Computed values

| formula | symmetry | system | method | remark | result |
|---|---|---|---|---|---|
| complex of hydrogen with silicon-site nitrogen close to where Al2O3 meets (001)-oriented Si | - | 3.5 Å deep in Si, interface 1, top Al2O3/Si(001) interface | TASK | one site in one model; one charge is only metastable; the passivant doesn't stay bonded at the defect; the same calculation in HSE06 missed its lab check | transition level above valence band of Si (+1/0) -0.73 eV; transition level above valence band of Si (0/-1) 1.42 eV; transition level above valence band of Si (0/-2) 1.22 eV |
| O(2×2)/Ru(0001) surface with hcp-site O at 1/4 ML coverage | - | Sn atom (bonded to O of the surface) of reacted SnCl4 (split into Cl3Sn (on O and Ru) and Cl (on Ru)), surface concentration Γ = 0.99 nm⁻² | PBEsol ΔSCF on r2SCAN+rVV10 geometries | not checked against measurements; other products may be lower | core-level Sn 3d5/2 binding-energy shift (relative to Sn bonded to 4 Cl in gaseous SnCl4, after adding the adsorbate-free surface's work function) -3.00 eV |
| hexagonal InN | P63mc | Cu on an interstitial site at the deformation-type I2 stacking fault on (0001), net charge +1 e | r2SCAN | not checked against measurements | segregation energy (on the lowest site in the fault, negative if bound, from the side of the polar fault on which the guest's energy is lower) -0.106 eV |
| gaseous TiF2(NMe2) | - | name: (dimethylamido)difluorotitanium | r2SCAN-D4//ωB97X-D3(BJ) | not checked against measurements | vertical ionization energy 7.41 eV; adiabatic ionization energy 7.27 eV; vertical electron affinity 0.23 eV |